Calculated properties

monoclinic ordered MoSe1.5Te0.5 in P2/m / LDA / effective mass of electrons: 0.55 m_0
bismuthinite (Bi2S3) in Pnma / rev-vdW-DF2 / hole effective mass mh* harmonically averaged over directions: 1.634 m_0
hexagonal GaCoZr in P-62m, (10-10) face, 19.8 Å slab / r²SCAN / D(E) averaged from about 0.2 eV below to about 0.2 eV above EF: 0.727 states/eV per atom
tetragonal In2AgNb in P4/mmm / PBEsol+DMFT / largest long-lived d-shell local moment in the paramagnetic state: 0.147 μ_B / largest instantaneous d-shell moment m_inst: 1.779 μ_B